We ran BSE on r²SCAN on orthorhombic Tl2P2S6 (Immm, no. 71) (element: S, site: S1) and found that its BSE depth of the lowest-energy S K-edge XAS peak below the CBM is 1.7 eV and its S K-edge linear dichroism is 0.76 Mb.